Calculated properties

crystal & case & theory & remark & mean bond distance around Cd [Å] & ECoN(Cd) & mean bond distance around Ti [Å] & ECoN(Ti) \\
\hline
defect pyrochlore CdTiO$_3$ & stress-free, space group Fd-3m & r2SCAN+rVV10 & not checked against measurements; the defect-pyrochlore cell is probably only metastable; the defect-pyrochlore cell's phonons weren't tested & 2.418 & 6 & 1.946 & 6 \\